intermetallic V2RuFe [P4/mmm, no. 123], +0.8% biaxial strain in the (100) plane; PBE; magnetic moment per atom 0.31 Bohr magnetons per atom
Sr2HfRuO6 (strontium hafnium ruthenium oxide) [I4/m, no. 87]; PBE; average DOS within approximately ±0.2 eV of the Fermi level 0.266 states/eV per atom; near-E_F spin polarization -98.62 %; maximum atom-resolved spin moment 1.067 μ_B
CuPt-type InGaAs2, -0.5% biaxial strain in the (0001) plane; PBE; frequency of the lowest Γ-point optical mode (negative values denote imaginary frequencies) 48.44 cm^-1
C5Ge2Si5 [Pmm2, no. 25]; PBEsol; average DOS within approximately ±0.4 eV of the Fermi level 0.222 states/eV per atom
PbSi5 (lead silicide) [P2/m, no. 10]; PBE; avg. NN distance at the Pb site (4 neighbors) 2.690 Å
NaNbO2S [P4/mmm, no. 123]; PBEsol; density 3.926 g/cm³; avg. NN distance r_NN 2.224 Å; unit cell dimension a 3.913 Å; c-axis lattice parameter 4.971 Å; avg. NN distance at the Nb site (4 neighbors) 1.957 Å
LaCrO3 (lanthanum chromium oxide) [Pnma, no. 62], spins alternating (110) planes; PBE+U; calculated E_gap 2.85 eV [observed: LaCrO3 (orthorhombic, Pnma): optical gap = 3.4 eV (optical measurement)]
AlB2N3 [Fmm2, no. 42]; r²SCAN+rVV10; calculated minimum vertical band gap 4.169 eV
vacancy-ordered double perovskite Cs2WCl6; r2SCAN; bulk modulus B 12 GPa
PtMn [P4/mmm], +4.5% shear strain between [100] and [001]; RPBE; average DOS within approximately ±0.4 eV of the Fermi level 0.504 states/eV per atom; maximum atom-resolved spin moment 3.658 μ_B [observed: unstrained PtMn (tetragonal, P4/mmm): ordered moment = 4.3 μB (for Mn, 290 K)]
Sn3Ge2Si [Cm], -1.2% uniaxial strain along [100]; GFN1-xTB (tight binding); average volume per atom 27.7 Å³ per atom
CuBSi [P63/mmc, no. 194]; PBEsol; density 4.868 g/cm³; avg. NN distance r_NN 2.184 Å; unit cell dimension a 3.399 Å; c-axis lattice parameter 6.986 Å; avg. NN distance at the Cu site (12 neighbors) 2.627 Å
RbLaAu4O8 (rubidium lanthanum gold oxide) [I-4, no. 82]; HSE06@PBE; calculated E_gap 3.15 eV
In2ClI [Amm2, no. 38]; WC; electron effective mass 0.26 m₀
Ge4SSe3 [Imma, no. 74]; SevenNet-l3i5 (machine-learned potential) (remark: without LO-TO splitting); highest-frequency Γ mode without LO–TO splitting 238 cm^-1
TiNb2MoN4 (titanium niobium molybdenum nitride) [P2/m, no. 10]; PET-OMat-S (machine-learned potential); frequency of the lowest Γ-point optical mode (negative values denote imaginary frequencies) 37.74 cm^-1